First-principles data

Within r2SCAN ΔSCF on r2SCAN+rVV10 geometries, an In atom (in C10H14InO4; bonded to 4 O, and to 2 O of the surface) of the adsorbed product of the step O-H* + In(acac)3 → O-In(acac)2* + Hacac on amorphous InGaZnO4 with 6.9 OH per nm² (coverage 0.86 per nm²) (remark: its lab check passed, but had no case like this; one small patch, and a learned potential made the glass; the surface is metastable, as it has a lower form; its calibration, in a metal, may not carry over; the product may have lower forms) is found to have an In 3d5/2 BE (vs. E_vac of the adsorbate-free surface, one-point calibration to experiment) of 449.50 eV.
The band of the O-H stretch of hydrogen-bonded OH bonded to Si (the higher in wavenumber of 2 such; 2 modes per cell) on a-SiO2 surface at a coverage of 4.1 OH/nm² (A_cell = 1.5 nm²) was studied in r2SCAN+rVV10 (remark: one small patch, and a learned potential made the glass), where its average interatomic distance in the bonds that stretch equals 0.971 Å, its longitudinal interatomic force constant (Cartesian IFC) of the bond equals 45.0 eV/Å² and its d(H···O) equals 1.92 Å.